With r2SCAN, we obtain for hexagonal ZrAl intermetallic in P6mm, No. 183 a mass density of 5.07 g/cm³, an E$_{compound}$ − E$_{competing}$ phases of 104 meV per atom, a cohesive energy (E$_{coh}$) of 5.08 eV per atom and a density of states at the Fermi level of 0.55 per eV per atom. Experiment gives ZrAl (Cmcm) a density of 5.022 g/cm³ (X-ray density).
Calculations on trigonal NaCo5CrS7 in P3m1, no. 156 with r2SCAN yield a largest local moment of 2.78 μ_B, a saturation magnetization of 0.00 T and an energy by which FM order is favored over the best competing order of -129 meV per magnetic atom.
Calculations on FeAl2CrO6 in Pc with r²SCAN+U yield a modulus of rigidity of 131.2 GPa and a Young's modulus E of 332 GPa.
Calculations on orthorhombic Sr2BeMnN4 in Cmc21, no. 36 with r2SCAN yield a volume of 13.2 Å³ per atom.
With r2SCAN, we obtain for Fe4Rh in I4/m a largest local moment of 2.96 μ_B, a saturation magnetization of 2.29 T, a Fermi-level spin polarization magnitude of 40 % and an energy by which FM order is favored over the best competing order of 120 meV per magnetic atom. Experiment gives Fe0.8Rh0.2 (alloy) a saturation moment per atom of 2.42 μB.
Calculations on cubic potassium chromium fluoride KCr$_{2}$F$_{6}$ in Fm-3m, No. 225 with r2SCAN yield a largest local moment of 2.86 μ_B, a saturation magnetization of 0.65 T, a Fermi-level spin polarization magnitude of 100 % and an energy by which FM order is favored over the best competing order of 11.7 meV per magnetic atom.
Calculations on tetragonal manganese oxide MnO in P4$_{2}$/mnm, No. 136 with r²SCAN+U yield a mass density of 4.23 g/cm³ and an E$_{compound}$ − E$_{competing}$ phases of 36 meV per atom. In experiments on MnO (Fm-3m), the density is 5.45 g/cm³ (298 K).
With r²SCAN+U+rVV10, we obtain for orthorhombic F1 O1 V1 in Pmn2$_{1}$, No. 31 a calculated lowest direct bandgap of 0.83 eV.
With Boltzmann equation in PET-MAD, on a structure that the potential relaxed and DFT didn't, we obtain for orthorhombic cesium palladium oxide Cs$_{2}$PdO$_{2}$ in Immm, No. 71 (temperature: 300) a proportion of lattice thermal conductivity due to interband phonon tunnelling at 300 K (Boltzmann transport, machine-learned interatomic potential) of 3 %, a fractional four-phonon scattering rate Γ$_{4}$/Γ$_{tot}$ of heat-carrying phonons at 300 K from the Boltzmann transport equation (BTE) using an ML interatomic potential of 17 % and a κ-weighted median phonon MFP (MLIP, BTE, 300 K) of 7.8 nm.
Calculations on monoclinic As3 Ir1 Si3 in Cm, No. 8 with r²SCAN+rVV10 yield a mass density of 6.46 g/cm³, an E$_{compound}$ − E$_{competing}$ phases of -30 meV per atom and a cohesive energy (E$_{coh}$) of 4.81 eV per atom.
With HSE06, we obtain for NOCl in Pnma a calculated lowest direct bandgap of 3.32 eV.
With r2SCAN, we obtain for Y3MnN in Pm-3m a volume of 22.5 Å³ per atom.